Simulation summary

| compound | symmetry | case | theory | calculated bandgap energy [eV] |
|---|---|---|---|---|
| ZrPd2Cd | Fm-3m | on the lattice of ZrPd2In | DFT (PBEsol) | 0.0 |